Calculations on an In atom (bonded to 6 O at 2.15 to 2.23 Å) in amorphous oxide of In and Zn in the atomic ratio 1:1 (pristine structure from quench run 3) with HSE06 on r2SCAN geometries (remark: such values missed their lab check, which had only other elements; a learned potential made the glass) yield a quadrupole coupling constant C_Q of ¹¹⁵In of -114 MHz.
With rev-vdW-DF2, we obtain for CH3(ads) on RuAl(100) with Al termination (remark: this method missed its lab check) a binding energy to the surface (negative if bound) of -2.35 eV and a ΔE_form (ref. CH4(g) and H2(g)) of 0.11 eV.
Calculations on P on Si's site in beta-Si3N4 in P63/m (charge 0, spin 1/2, about C1 symmetry, nucleus: N with 1 P at 1.68 Å and 2 Si at 1.74 to 1.76 Å, 1.68 Å from the atom with the most spin) with HSE06 hybrid DFT (remark: this charge is never the stable one) yield a ¹⁴N Fermi contact hyperfine constant of 52.4 MHz, a dipolar hyperfine coupling T of ¹⁴N (A∥ = A_iso + 2T) of 2.23 MHz, an e²Qq/h (¹⁴N) of -2.85 MHz, an asymmetry parameter η of 0.57, a net unpaired spin inside the atomic Voronoi polyhedron of 0.076 electrons and a Ns↑ − Ns↓ in the atom's PAW sphere of 0.016 electrons.
With r2SCAN ΔSCF on r2SCAN+rVV10 geometries, we obtain for an N atom (bonded to 2 H and C, and to Ti of the surface) of intact adsorbed BuNH2 on clean TiN(100) (at a coverage of 0.86/nm²) (remark: not checked against measurements) an initial-state part of the N 1s shift (relative to N bonded to 2 H and C in gaseous BuNH2, after adding the adsorbate-free surface's work function) of 1.51 eV.
Calculations on a W_Hf center in monoclinic hafnium dioxide (charge -1, spin 3/2, about C1 symmetry, nucleus: Hf with 7 O at 2.04 to 2.24 Å, 3.41 Å from the atom with the most spin) with HSE06 hybrid DFT yield a net unpaired spin inside the atomic Voronoi polyhedron of 0.005 electrons and an atomic d spin population ρd (PAW sphere) of 0.004 electrons.
Calculations on the tetragonal polymorph of HfO2 (P42/nmc) with 12.5% of its cation sites taken by Al and 12.5% by Ta (σ = 0, single SQS configuration, Hf24Al4Ta4O64) with DFT (PBEsol) (remark: not checked against measurements; the tetragonal cell is distorted, and is tetragonal only on average) yield a theoretical E_gap (counting any defect levels) of 3.62 eV.
Calculations on an In atom (bonded to 6 O; 3.91 Å from the defect) at an O vacancy (charge +2; the missing O was bonded to 1 In, 1 Ga and 1 Zn; nearest metals Zn at 2.3 Å, Zn at 2.8 Å, Ga at 3.0 Å, Ga at 3.0 Å and In at 3.2 Å) in amorphous InGaZnO4 (cooled at 3 K/ps) with r2SCAN meta-GGA (remark: not checked against measurements; a learned potential made the glass; without the cell's charged background, about 0.2 eV higher per unit of positive charge; with the core hole its sign may differ) yield an In 1s XPS binding energy shift (initial-state approximation) referenced to the mean of all In sites in the defect-free film of 0.36 eV and an initial-state ΔBE(In 1s) vs. the same atom without the defect of 0.28 eV.
With harmonic transition-state theory on RPBE//rev-vdW-DF2, we obtain for SiO* dissociation to O* + Si* over Si-terminated Mo3Si(110) a log10 of the forward rate constant in s⁻¹ at 200 °C of 2.7, a log10 of the forward rate constant in s⁻¹ at 300 °C of 4.4, a log10 of the forward rate constant in s⁻¹ at 400 °C of 5.6, a log₁₀(k_−1/s⁻¹), reverse step, per site with θ = 1 for each reacting adsorbate, T = 300 °C of 6.8 and a log10 of the reactive uptake coefficient per gas-surface collision at T = 300 °C of 0.0.
With HSE06 hybrid DFT, we obtain for AuInLa in P-62m (at the r2SCAN equilibrium geometry) an average Fermi velocity of 5.08 ×10⁵ m/s.
Calculations on O on N's site next to Zn on Al's site in wurtzite AlN in P63mc (in its lowest form at each charge) with DD-r2SCAN (remark: not checked against measurements) yield a lowest eigenvalue of the elastic dipole tensor in charge state +1, with the Fermi level at the VBM (positive for lattice expansion) of 1.8 eV, a middle eigenvalue of the elastic dipole tensor, charge state +1, EF at the valence band maximum (positive for lattice expansion) of 2.7 eV and a largest elastic dipole eigenvalue at charge +1, Fermi energy at the valence-band maximum (positive if the lattice expands) of 7.0 eV.
Calculations on the first transition state in the aqueous cleavage of the Sn-O bond of Sn(OH)3-OSn(OH)3 (a cluster model of SnO2) by HO2⁻ (keeping its O-O bond) (3 further explicit waters, etchant at 1 mol/L, a path on which the metal first binds the new group; at this point: Sn-O forms) with B3LYP-D4/C-PCM yield an internuclear distance of the scissile Sn–O bond to the leaving group of 2.172 Å, a magnitude of the imaginary vibrational frequency of 58 cm⁻¹, a d(Sn–O) of the forming bond of 3.174 Å and an angle θ between the incipient bond and the bond to the leaving group (LG) of 87 deg.
Calculations on SiH4 on the bare (111) surface of bixbyite Y2O3 (0.52 intact molecules per nm²) with HSE06-D3//r2SCAN+rVV10 (remark: not checked against measurements) yield a ΔE_ads (negative means binding) of -0.98 eV.
With DFT-LDA, we obtain for polar orthorhombic Hf0.5Zr0.5O2 (space group Pca2_1) with 6.25% of the cations replaced by Sc and 6.25% by Ta (σ = 0, single SQS configuration, Hf14Zr14Sc2Ta2O64) (remark: not checked against measurements) a BH of 229 GPa and a VRH shear modulus of 114 GPa.
Calculations on the dissociative (e,2e) reaction of gas-phase InF3(C2H4) leading to neutral InF2(C2H4) and the F⁺ ion with CCSD(T)//ωB97X-D3(BJ) (remark: not checked against measurements) yield a thermodynamic threshold energy at 0 K of 22.08 eV.
Calculations on a coherent, periodic (110) multilayer of perovskite-phase SrTiO3 and BaZrO3 (2:2 cation layers per repeat, no external stress) with r2SCAN+rVV10 (remark: not checked against measurements) yield a ΔE vs. 0.5 SrTiO3 (perovskite) + 0.5 BaZrO3 (perovskite) of 145.1 meV per formula unit.
With r2SCAN on r2SCAN+rVV10 geometries, we obtain for a surface Si atom (bonded to 3 Co and 3 Si, and to Br of the adsorbate; 0.1 Å below the adsorbate-free surface's top heavy atom) beside adsorbed atomic Br on Si-terminated bare CoSi2(111) surface (outermost trilayer Si-Co-Si) (at a coverage of 0.91/nm²) a Bader atomic charge q(Si) in the electronic ground state of 0.82 e and an atoms-in-molecules (AIM) charge on Si with the core vacancy present and its charge counted of -0.15 e.